Calculated properties

compound; symmetry; system; functional; remark; result
Cd2Zn4S2TeSe3; Cm; +2% uniaxial strain along [001], other dimensions held; GGA-PBEsol; -; "directional harmonic mean hole mass ⟨1/m_h*⟩⁻¹ 0.221 m_e; energy relative to the unstrained structure 2.517 meV per atom; uniaxial stress (tension positive) 1.880 GPa"
ordered MnAu₅Al₀.₅In₀.₅; I4/mmm, No. 139; spins ferromagnetic; AM05; doubtful: it includes the strain energy of another functional's geometry; formation energy per atom 0.0 eV/atom
V5Ru4Ni; P4/mmm; -; GGA-PBEsol; -; formation energy per atom -0.2 eV/atom
Pt4PdNi; Cmmm; -; GGA-PBEsol; -; volume 14 A^3/atom
Ba₂IrPtSe₆; Fm3̄m, No. 225; -; r²SCAN; -; formation energy per atom -0.8 eV/atom
Mg₂Co₂Ga₃; C2/m, No. 12; -; r²SCAN; -; formation energy per atom -0.2 eV/atom
In3GaTe4; -; sheet; rSCAN; -; calculated band gap 1.6 eV
LiFeSn₂O₆; R3, No. 146; spins up-up-down; DSH; -; largest atomic spin magnetic moment 4.392 μB
AgAlGeS₄; P1, No. 1; -; GGA-PBEsol; doubtful: it relaxed to a cell whose proportions differ from the given one's by over 8%; "onset of the high-absorption region (α ≥ 10/μm) 2.343 eV; R(589 nm) 24.91 %; n(589 nm) 2.955; imaginary part of the refractive index at 589 nm 0.317; n(193 nm) 2.290; imaginary part of the refractive index at 193 nm 1.790"
Cs₂RuCl₂Br₄; I4/mmm, No. 139; -; GGA-PBEsol; -; "average DOS within approximately ±0.2 eV of the Fermi level 0.703 states/eV per atom; spin polarization near the Fermi level -99.89 %; largest atomic spin magnetic moment 1.379 μB"
LiIn₂S₃I; Cm, No. 8; -; r²SCAN; -; calculated band gap 1.7 eV
HgZn4S3Se2; Imm2; -; vdW-DF-cx; -; calculated minimum direct energy gap 1.078 eV
ZrSc2Ti3Sn3; Amm2; -; optB88-vdW; -; average DOS within approximately ±0.2 eV of the Fermi level 1.281 states/eV per atom
Li10SiP2Se12; P42mc; -1% uniaxial strain along [100]; HISS; -; calculated minimum direct energy gap 2.970 eV
CoIr₃; Pm3̄m, No. 221; -; GGA-PBEsol; -; "crystallographic density D_x 20.03 g/cm³; average nearest-neighbor distance 2.651 Å; lattice parameter along the a axis 3.749 Å; mean distance between the cobalt site and the 12 closest atoms 2.651 Å"
Sr₃PbH₂; Cmcm, No. 63; -; HSE; -; calculated minimum direct energy gap 0.503 eV
Ti₂Mn₂VFeAl₂; P4̄m2, No. 115; -; r²SCAN; doubtful; "lattice parameter along the a axis 4.323 Å; unit cell dimension c 6.094 Å; crystallographic density D_x 5.342 g/cm³; average nearest-neighbor distance 2.632 Å"
Mo₄ReS₉Te; Cm, No. 8; -; HSE06+D3(BJ); doubtful: the cells may be in different spin or electronic states, so their differences needn't come from the stated change; net magnetic moment μ 0.1 μB/atom
YCu2GeP; I4mm; -; MACE-MPA-0 (machine-learned potential); -; "G_Hill 44.82 GPa; Young's modulus (Voigt–Reuss–Hill average) 116.5 GPa; C11 181.2 GPa; C12 58.29 GPa; C13 65.22 GPa; C33 136.5 GPa"
BaNbP₂O₈; P3̄m1, No. 164; -; r²SCAN; doubtful: a missing or small moment may come from starting with too little spin, or none; average DOS within approximately ±0.4 eV of the Fermi level 0.383 states/eV per atom
C₂N₂S₂Se; Pnma, No. 62; at 1 GPa; HSE06+D3(BJ); -; "calculated minimum direct energy gap 3.471 eV; directional harmonic mean hole mass ⟨1/m_h*⟩⁻¹ 1.815 m_e"
AlW₇; P4/mmm, No. 123; -; EAM (force field); -; compression modulus 246 GPa
Pd₂Zn₃; P3̄m1, No. 164; +3% biaxial strain in the (0001) plane, other dimensions held; SevenNet-0 (machine-learned potential); -; "energy relative to the unstrained structure 19.36 meV per atom; average of the two in-plane principal stresses (tension taken as positive) 5.854 GPa"
MgV₂B₆; P6/mmm, No. 191; -; r²SCAN; -; average DOS within approximately ±0.2 eV of the Fermi level 0.245 states/eV per atom